formula & space group & case & functional & remark & energy per atom referenced to the Cm atomic arrangement [meV per atom] \\
\hline
Ge₂BiSbTe₅ & P1, no. 1 & P1 atomic arrangement with 67% mixed pairs & PBEsol & doubtful: the cells may differ in a second way, such as a distortion that only some of them made, so their differences needn't come from the stated change & -2.164 \\
ordered Ga₀.₅Al₀.₅As & P1, no. 1 & P1 atomic arrangement & r2SCAN & - & -0.021 \\